Relaxed structures from a DFT study of Zn on Ga's site next to Zn on Ga's site in GaN (P63mc)

They can include metastable forms and reference structures, such as a clean host or a free molecule. Learned potentials proposed many of the starting structures, and made any amorphous part.

A periodic cell (Ga148N150Zn2, charge -2), relaxed in r2SCAN:
300
Lattice="15.919 0 0 -7.9595 13.7863 0 0 0 15.5531" pbc="T T T"
Zn 0.005 1.835 0.026
Ga 3.171 1.828 0.009
Ga 6.363 1.835 0.004
Ga 9.549 1.837 0.002
Ga 4.764 4.59 0.003
Ga 7.956 4.595 0.002
Ga 11.149 4.592 0.001
Ga -3.185 7.354 0.002
Ga 3.183 7.352 0.002
Ga 6.365 7.353 0.002
Ga 9.55 7.355 0.002
Ga -4.776 10.114 0.004
Ga -1.595 10.11 0
Ga 1.591 10.11 0
Ga 4.775 10.11 0.002
Ga 7.958 10.122 0.003
Ga -6.366 12.883 0.009
Ga -0.002 12.869 0
N 3.248 1.873 1.927
N -6.366 12.794 1.927
N 6.384 1.838 1.956
N 9.548 1.838 1.956
N 12.714 1.837 1.954
N -0.057 1.871 2.006
N -1.602 4.614 1.954
N 1.591 4.601 1.953
N 4.781 4.61 1.955
N 7.959 4.597 1.956
N 11.14 4.597 1.955
N -3.186 7.355 1.956
N -0.001 7.356 1.954
N 3.183 7.357 1.956
N 6.366 7.353 1.955
N 9.549 7.351 1.956
N -4.768 10.095 1.956
N -1.591 10.11 1.955
N 1.591 10.11 1.954
N 4.772 10.108 1.956
N 7.949 10.098 1.955
N -3.182 12.865 1.951
N 0 12.866 1.955
N 3.18 12.865 1.954
N 6.362 12.864 1.953
Zn 1.58 0.926 2.586
Ga 4.76 0.93 2.581
Ga 7.959 0.92 2.592
Ga 11.144 0.921 2.589
Ga 14.348 0.937 2.583
Ga -0.006 3.649 2.583
Ga 3.178 3.658 2.579
Ga 6.361 3.674 2.586
Ga 9.551 3.676 2.59
Ga 12.744 3.671 2.582
Ga -1.594 6.431 2.589
Ga 1.59 6.423 2.587
Ga 4.774 6.433 2.591
Ga 7.957 6.434 2.591
Ga 11.143 6.433 2.59
Ga -3.185 9.19 2.592
Ga -0.001 9.189 2.59
Ga 3.183 9.191 2.592
Ga 6.366 9.192 2.591
Ga 9.549 9.197 2.586
Ga 1.592 11.949 2.59
Ga -4.794 11.956 2.581
Ga -1.6 11.952 2.589
Ga 4.783 11.954 2.587
Ga 7.972 11.962 2.579
N 4.779 0.92 4.545
N 7.96 0.918 4.548
N 11.137 0.918 4.547
N 3.185 3.679 4.545
N 6.367 3.677 4.545
N 9.549 3.677 4.546
N 12.732 3.678 4.545
N -1.595 6.439 4.547
N 1.592 6.438 4.546
N 4.775 6.436 4.548
N 7.958 6.434 4.547
N 11.141 6.434 4.546
N -3.184 9.19 4.548
N -0.001 9.192 4.547
N 3.182 9.192 4.548
N 6.365 9.189 4.548
N 9.55 9.19 4.545
N -4.775 11.944 4.545
N -1.592 11.948 4.546
N 1.59 11.948 4.547
N 4.772 11.946 4.546
N 7.957 11.945 4.545
N 1.597 0.916 4.63
N 14.313 0.914 4.559
N -0.003 3.69 4.559
Ga 0.009 1.832 5.161
Ga 3.169 1.831 5.177
Ga 6.361 1.836 5.179
Ga 9.55 1.838 5.183
Ga 12.738 1.836 5.18
Ga -1.589 4.594 5.18
Ga 1.59 4.59 5.178
Ga 4.769 4.592 5.178
Ga 7.957 4.595 5.182
Ga 11.145 4.594 5.18
Ga -3.184 7.353 5.183
Ga -0.001 7.351 5.181
Ga 3.181 7.352 5.182
Ga 6.365 7.354 5.183
Ga 9.55 7.355 5.182
Ga -4.778 10.116 5.179
Ga -1.594 10.112 5.182
Ga 1.59 10.11 5.183
Ga 4.775 10.112 5.182
Ga 7.959 10.117 5.178
Ga -6.369 12.883 5.177
Ga -3.192 12.871 5.175
Ga -0.003 12.867 5.182
Ga 3.185 12.868 5.181
Ga 6.371 12.871 5.178
N -0.01 1.844 7.14
N 3.193 1.844 7.148
N 6.37 1.839 7.137
N 9.549 1.839 7.138
N 12.728 1.84 7.139
N -1.597 4.6 7.139
N 1.593 4.599 7.138
N 4.778 4.599 7.136
N 7.959 4.596 7.137
N 11.14 4.597 7.136
N -3.186 7.353 7.138
N -0.001 7.355 7.137
N 3.183 7.354 7.138
N 6.367 7.353 7.139
N 9.55 7.352 7.137
N -4.776 10.107 7.137
N -1.592 10.11 7.138
N 1.59 10.11 7.139
N 4.773 10.109 7.138
N 7.957 10.106 7.136
N -6.369 12.855 7.148
N -3.184 12.867 7.136
N -0.001 12.867 7.138
N 3.181 12.867 7.137
N 6.365 12.864 7.138
Ga 1.588 0.921 7.754
Ga 4.773 0.921 7.774
Ga 7.958 0.92 7.775
Ga 11.143 0.92 7.775
Ga 14.328 0.922 7.77
Ga -0.002 3.673 7.77
Ga 3.184 3.676 7.774
Ga 6.365 3.676 7.774
Ga 9.55 3.677 7.776
Ga 12.734 3.677 7.773
Ga -1.593 6.433 7.775
Ga 1.59 6.432 7.774
Ga 4.774 6.433 7.775
Ga 7.958 6.434 7.776
Ga 11.142 6.433 7.776
Ga -3.186 9.191 7.775
Ga -0.002 9.19 7.777
Ga 3.183 9.191 7.776
Ga 6.367 9.192 7.775
Ga 9.55 9.193 7.774
Ga -4.779 11.949 7.774
Ga -1.596 11.95 7.775
Ga 1.591 11.949 7.777
Ga 4.776 11.95 7.774
Ga 7.959 11.948 7.774
N 1.591 0.919 9.716
N 4.779 0.917 9.727
N 7.959 0.919 9.729
N 11.14 0.918 9.727
N 14.323 0.919 9.724
N -0.002 3.679 9.724
N 3.185 3.68 9.725
N 6.367 3.677 9.728
N 9.55 3.677 9.729
N 12.731 3.678 9.724
N -1.593 6.436 9.727
N 1.591 6.437 9.726
N 4.775 6.435 9.729
N 7.958 6.434 9.73
N 11.142 6.434 9.729
N -3.184 9.191 9.729
N -0.001 9.191 9.73
N 3.182 9.191 9.73
N 6.366 9.19 9.729
N 9.55 9.19 9.728
N -4.773 11.946 9.727
N -1.592 11.947 9.728
N 1.591 11.948 9.73
N 4.771 11.947 9.726
N 7.956 11.945 9.725
Ga 0.001 1.837 10.37
Ga 3.179 1.837 10.362
Ga 6.365 1.838 10.37
Ga 9.551 1.838 10.371
Ga 12.736 1.838 10.367
Ga -1.592 4.594 10.368
Ga 1.59 4.594 10.366
Ga 4.772 4.594 10.37
Ga 7.958 4.595 10.371
Ga 11.144 4.594 10.371
Ga -3.184 7.352 10.371
Ga -0.001 7.351 10.371
Ga 3.181 7.352 10.37
Ga 6.365 7.353 10.37
Ga 9.551 7.354 10.371
Ga -4.777 10.112 10.37
Ga -1.594 10.11 10.37
Ga 1.591 10.11 10.371
Ga 4.775 10.112 10.37
Ga 7.958 10.113 10.37
Ga -6.37 12.871 10.362
Ga -3.186 12.868 10.369
Ga -0.002 12.868 10.37
Ga 3.184 12.868 10.371
Ga 6.367 12.869 10.366
N -0.001 1.838 12.312
N 3.187 1.841 12.305
N 6.369 1.84 12.319
N 9.55 1.839 12.321
N 12.729 1.842 12.31
N -1.599 4.598 12.31
N 1.595 4.599 12.308
N 4.777 4.597 12.319
N 7.958 4.596 12.323
N 11.141 4.597 12.322
N -3.186 7.353 12.321
N -0.001 7.352 12.322
N 3.183 7.354 12.321
N 6.367 7.353 12.322
N 9.55 7.353 12.323
N -4.777 10.107 12.319
N -1.593 10.11 12.322
N 1.591 10.11 12.323
N 4.774 10.109 12.321
N 7.958 10.107 12.319
N -6.369 12.862 12.305
N -3.184 12.867 12.317
N -0.001 12.867 12.322
N 3.183 12.868 12.322
N 6.365 12.862 12.308
Ga 1.592 0.918 12.981
Ga 4.769 0.922 12.964
Ga 7.957 0.921 12.964
Ga 11.148 0.923 12.967
Ga 14.328 0.919 12.977
Ga 0 3.675 12.977
Ga 3.178 3.673 12.961
Ga 6.364 3.675 12.965
Ga 9.551 3.676 12.964
Ga 12.739 3.673 12.965
Ga -1.593 6.427 12.967
Ga 1.591 6.426 12.967
Ga 4.773 6.432 12.964
Ga 7.958 6.434 12.963
Ga 11.143 6.433 12.964
Ga -3.187 9.191 12.964
Ga -0.002 9.189 12.965
Ga 3.184 9.19 12.964
Ga 6.368 9.193 12.964
Ga 9.55 9.194 12.965
Ga -4.782 11.952 12.964
Ga -1.596 11.95 12.965
Ga 1.593 11.95 12.965
Ga 4.781 11.952 12.967
Ga 7.959 11.955 12.961
N 1.655 0.882 14.884
N 4.794 0.917 14.904
N 7.96 0.92 14.914
N 11.127 0.92 14.914
N 14.262 0.882 14.881
N -0.001 3.75 14.881
N 3.184 3.682 14.903
N 6.367 3.678 14.916
N 9.549 3.678 14.916
N 12.732 3.678 14.914
N -1.602 6.447 14.914
N 1.599 6.447 14.915
N 4.777 6.435 14.915
N 7.958 6.434 14.915
N 11.14 6.434 14.916
N -3.185 9.19 14.914
N -0.001 9.192 14.916
N 3.183 9.191 14.915
N 6.367 9.188 14.915
N 9.549 9.19 14.916
N -4.765 11.932 14.904
N -1.59 11.947 14.915
N 1.59 11.947 14.916
N 4.767 11.934 14.915
N 7.954 11.944 14.903
Ga 1.576 4.584 15.549
Ga -3.193 12.872 15.55
Ga 6.369 12.886 15.549
Ga 12.751 1.827 15.551
Ga -1.574 4.587 15.551
Ga -0.001 7.347 15.551
Ga 3.188 12.87 15.551
